When trigonal Si5C (P3m1, No. 156) is calculated with DFT-PBE, the lattice parameter a is 3.616 angstrom, the c is 9.030 angstrom, the calculated density is 2.476 g/cm^3, the mean NN distance is 2.142 angstrom and the separation of the closest pair of atoms is 1.924 angstrom.